Simulation summary

Formula  System  Method  Remark  Result
an N vacancy near the interface of SiO2 on Si3N4  6.2 Å into the amorphous Si3N4 from interface 2, at a site bonded to 3 Si  HSE06  one site in one model  integrated spin density in charge state -1 0.00 Bohr magnetons; closest Si–Si distance across the vacancy at charge -1 2.87 Å
single oxygen vacancy with 2 extra H near the amorphous SiO₂/amorphous InGaZnO₄ heterointerface (model 2)  within non-crystalline InGaZnO₄, 2.3 Å from interface no. 1  HSE06  one site in one model  integrated spin density in charge state +1 1 Bohr magnetons; max. Hirshfeld spin per atom (In, q = +1) 0.39 Bohr magnetons
near-interfacial V_O defect containing 2 added F atoms, a-HfO₂ on a-In₂O₃  within non-crystalline In₂O₃, 1.3 Å from interface no. 1  HSE06  one site in one model  integrated spin density in charge state 0 0.00 Bohr magnetons
O-Hf2 dangling bond near the amorphous-HfO₂/monolayer-MoS₂ heterointerface  within non-crystalline HfO₂, 1.2 Å from interface no. 1  HSE06+D3(BJ)  one site in one model  integrated spin density in charge state -1 0.00 Bohr magnetons; nearest-neighbor distance of the O atom, to Hf, charge state -1 1.941 Å; q_IAO(O), charge state -1 -0.76 e
interstitial-type H defect near the boundary of non-crystalline Al₂O₃ on non-crystalline InGaZnO₄  distance to interface 1 = 2.1 Å, in a-InGaZnO₄, CN(O) = 1 at q = +1, CN(Zn) = 1 at q = -1  HSE06  one site in one model  integrated spin density in charge state 0 1 Bohr magnetons; q_IAO(H), charge state 0 0.02 e; max. Hirshfeld spin per atom (H, q = 0) 0.56 Bohr magnetons
Ti adatom on free-standing penta-PdS₂ monolayer  -  HSE06  such sites, shapes and spins missed their lab check  total spin magnetization for charge state -1 1 Bohr magnetons; shortest Ti–S interatomic distance at charge -1 2.17 Å; net atomic charge of Ti from Bader analysis, charge state -1 1.80 e; total spin magnetization for charge state -2 0.0 Bohr magnetons; shortest Ti–S interatomic distance at charge -2 2.18 Å; net atomic charge of Ti from Bader analysis, charge state -2 1.81 e
near-interface oxygen vacancy in a-HfO₂/a-SiO₂  3-coordinated site (all Hf) in amorphous HfO₂, 5.5 Å away from interface 1  HSE06  one site in one model  integrated spin density in charge state 0 0.00 Bohr magnetons; closest Hf–Hf distance across the vacancy at charge 0 2.99 Å
NH_Se defect in free-standing single-layer 2H-MoSe₂  -  HSE06  such sites, shapes and spins missed their lab check  total spin magnetization for charge state 0 0.0 Bohr magnetons
H-decorated O vacancy near the interface of amorphous HfO₂ on amorphous InGa₃Zn₂O₈  within non-crystalline HfO₂, 1.0 Å from interface no. 1  HSE06  one site in one model; the passivant doesn't stay bonded at the defect  integrated spin density in charge state +3 0.00 Bohr magnetons; nearest-neighbor distance of the H atom, to O, charge state +3 0.979 Å; q_IAO(H), charge state +3 0.39 e
V_O near the interfaces of SiO₂ on the two polar faces of 4H-SiC  0.9 Å into a-SiO₂ from interface 1, SiO₂/4H-SiC(0001) (Si face), 2 Si neighbors  HSE06  one site in one model  integrated spin density in charge state +1 1 Bohr magnetons; closest Si–Si distance across the vacancy at charge +1 3.26 Å; max. Hirshfeld spin per atom (Si, q = +1) 0.38 Bohr magnetons
Cu adatom on freestanding monolayer 1T-PtSe₂  -  HSE06  such sites, shapes and spins missed their lab check  total spin magnetization for charge state +1 0.0 Bohr magnetons; shortest Cu–Se interatomic distance at charge +1 2.46 Å; z(Cu) − z(outer atomic plane), charge state q = +1 1.29 Å; net atomic charge of Cu from Bader analysis, charge state +1 0.50 e; total spin magnetization for charge state 0 1 Bohr magnetons; shortest Cu–Se interatomic distance at charge 0 2.30 Å
Nb_W in free-standing monolayer 2H-WSe₂  -  HSE06  such sites, shapes and spins missed their lab check  total spin magnetization for charge state -1 0.0 Bohr magnetons; shortest Nb–Se interatomic distance at charge -1 2.56 Å; net atomic charge of Nb from Bader analysis, charge state -1 1.49 e